Task: estimate the DFT-r2SCAN result for the barium strontium chloride BaSrCl4 in R-3m, #166 (remark: doubtful).
Answer: conduction-band effective mass 0.92 mₑ

Q: What does HISS give for AgFe2IO6 in R3, #146?
A: The calculated lowest direct band-gap energy E_dir is 4.123 eV, the C11 is 167.2 GPa, the C12 is 101.2 GPa, the C13 is 29.12 GPa, the C33 is 92.14 GPa and the C44 is -7.52 GPa.

Q: What does DFT-PBEsol give for RbBiSeTe in R3m, #160?
A: The polycrystalline shear modulus in the Voigt-Reuss-Hill approximation is 16.96 GPa, the modulus of elasticity (Hill average) is 42.97 GPa, the C11 is 56.12 GPa, the C12 is 16.01 GPa and the C13 is 20.80 GPa.

Task: estimate the SevenNet-0 (machine-learned potential) result for MnRh2Al3 in P4/mmm (-1.5% biaxial strain in the (001) plane).
Answer: energy relative to the unstrained structure 2.101 meV/atom and average in-plane stress (tensile positive) -1.463 GPa